a-Hf0.38Te0.62O2 by r2SCAN+rVV10 (remark: a learned potential made the glass) -> mass density 6.499 g/cm3, modulus of elasticity 59.4 GPa, cation coordination number (mean) 4.90, mean bond length ⟨d⟩ 2.026 angstrom, E_form -2.09 eV per atom
a-Si0.67Al0.22Sr0.11O1.78 by HSE06 (remark: a learned potential made the glass) -> theoretical E_g including tail states 5.69 eV